Computed values

Compound, System, Functional, Result
wurtzite GaN with Ca on 16.7% of the cation sites and Zr on 16.7% of the cation sites, "(0001) film at 0% biaxial strain, one quasi-random Ga32Ca8Zr8N48 cell", r2SCAN+rVV10, "mean in-plane Born effective charge of Ga (plane normal to c) 2.73 e; mean Z*∥(Ga), parallel to c 2.81 e; mean in-plane Born effective charge of Ca (plane normal to c) 2.20 e; mean Z*∥(Ca), parallel to c 2.31 e; mean in-plane Born effective charge of Zr (plane normal to c) 3.81 e; mean Z*∥(Zr), parallel to c 4.11 e"
"monoclinic (P21/c) Hf0.5Zr0.5O2 with Ga on 3.12% of the cation sites, Sc on 3.12% of the cation sites and compensating vacancies on 1.56% of the O sites", "stress-free, one quasi-random Hf15Zr15GaScO63 cell", r2SCAN+rVV10, mean BEC of Ga 3.51 e; mean BEC of Hf 5.14 e; mean BEC of Zr 5.23 e; mean BEC of Sc 3.96 e; mean BEC of O -2.59 e